{"compound": "BeCrNdB₃", "space_group": "Cmmm, No. 65", "system": "(110) facet", "method": "DFT-r2SCAN", "work function [eV]": 3.88}
{"compound": "tin ditelluride", "space_group": "P-3m1, No. 164", "system": "(01-11) facet", "method": "r²SCAN+rVV10", "work function [eV]": 5.21}
{"compound": "PtHo₂", "space_group": "Pnma, No. 62", "system": "(112) facet", "method": "DFT-r2SCAN", "work function [eV]": 3.44}
{"compound": "Cu4AlSi", "space_group": "P21/m", "system": "(10-2) surface", "method": "DFT-r2SCAN", "work function [eV]": 4.42}
{"compound": "PdTl", "space_group": "P63/mmc", "system": "(20-21) surface", "method": "DFT-r2SCAN", "work function [eV]": 3.93}
{"compound": "Pd5Zn2In2", "space_group": "P-3m1", "system": "(01-13) surface", "method": "DFT-r2SCAN", "work function [eV]": 4.58}
{"compound": "Zn₄Au₃Rb₃", "space_group": "P-3m1, No. 164", "system": "(11-26) facet", "method": "DFT-r2SCAN", "work function [eV]": 2.65}
{"compound": "Ru₃PaB", "space_group": "Pm-3m, No. 221", "system": "(221) facet", "method": "DFT-r2SCAN", "work function [eV]": 4.19}
{"compound": "cobalt digermanide", "space_group": "Fm-3m, No. 225", "system": "(111) facet, ISPIN = 1", "method": "DFT-PBEsol", "work function [eV]": 4.77}
{"compound": "PtMn₃", "space_group": "P6₃/mmc, No. 194", "system": "(30-31) facet", "method": "DFT-r2SCAN", "work function [eV]": 4.31}
{"compound": "Pd₂BaGe₂", "space_group": "I4/mmm, No. 139", "system": "(102) facet", "method": "DFT-PBEsol", "work function [eV]": 3.66}
{"compound": "Sc₂Sb₃Te", "space_group": "P4mm, No. 99", "system": "(110) facet", "method": "DFT-r2SCAN", "work function [eV]": 4.57}
{"compound": "Ti₅SiSb₂", "space_group": "I4/mcm, No. 140", "system": "(100) facet", "method": "DFT-r2SCAN", "work function [eV]": 4.21}
{"compound": "NbLi₄O₄", "space_group": "I4/m, No. 87", "system": "(001) facet", "method": "DFT-r2SCAN", "work function [eV]": 3.72}
{"compound": "AlCu₃", "space_group": "I4/mmm, No. 139", "system": "(111) facet", "method": "DFT-PBEsol", "work function [eV]": 4.69}
{"compound": "BeSrSi", "space_group": "P6₃/mmc, No. 194", "system": "(0001) facet", "method": "DFT-r2SCAN", "work function [eV]": 1.93}
{"compound": "Ir₂SrO₆", "space_group": "C2/m, No. 12", "system": "(001) facet", "method": "DFT-r2SCAN", "work function [eV]": 3.02}
{"compound": "Hf₄In₂Na₃N₈F", "space_group": "R-3m, No. 166", "system": "(0001) facet", "method": "DFT-r2SCAN", "work function [eV]": 1.94}
{"compound": "Sn2SbAs3", "space_group": "Imm2", "system": "(130) surface", "method": "r²SCAN+rVV10", "work function [eV]": 4.41}
{"compound": "ThTe₂S", "space_group": "Cmcm, No. 63", "system": "(110) facet", "method": "r²SCAN+rVV10", "work function [eV]": 5.33}
{"compound": "InRh₂Sc", "space_group": "I4/mmm, No. 139", "system": "(100) facet", "method": "DFT-r2SCAN", "work function [eV]": 4.33}
{"compound": "Mo₂TiC₂", "space_group": "Cmcm, No. 63", "system": "(001) facet", "method": "DFT-r2SCAN", "work function [eV]": 3.61}
{"compound": "FeCo2Ni3Pt3", "space_group": "Imm2", "system": "(310) surface", "method": "DFT-r2SCAN", "work function [eV]": 5.11}
{"compound": "ZrDyB₄", "space_group": "P6/mmm, No. 191", "system": "(11-24) facet", "method": "DFT-r2SCAN", "work function [eV]": 3.39}
{"compound": "Pd₆HfY", "space_group": "Fm-3m, No. 225", "system": "(110) facet", "method": "DFT-r2SCAN", "work function [eV]": 3.97}
{"compound": "PtZn3", "space_group": "Pm-3m", "system": "(110) surface", "method": "DFT-r2SCAN", "work function [eV]": 4.65}
{"compound": "In₂HgTe₂", "space_group": "P2₁/m, No. 11", "system": "(001) facet", "method": "r²SCAN+rVV10", "work function [eV]": 4.45}
{"compound": "AlYSi", "space_group": "P6₃/mmc, No. 194", "system": "(10-12) facet", "method": "DFT-r2SCAN", "work function [eV]": 3.57}
{"compound": "GaTaFe₂", "space_group": "Fm-3m, No. 225", "system": "(331) facet", "method": "DFT-r2SCAN", "work function [eV]": 4.23}
{"compound": "Ga₂ZnRh₃", "space_group": "P4/mmm, No. 123", "system": "(102) facet", "method": "DFT-r2SCAN", "work function [eV]": 4.54}
{"compound": "WN", "space_group": "Pm-3m", "system": "(111) surface", "method": "DFT-r2SCAN", "work function [eV]": 5.13, "observed": "WN (phase not stated): work function = 5 eV (capacitor top electrode material)"}
{"compound": "Pt₂PdTe₃", "space_group": "P6₃/mmc, No. 194", "system": "(10-13) facet", "method": "r²SCAN+rVV10", "work function [eV]": 4.84}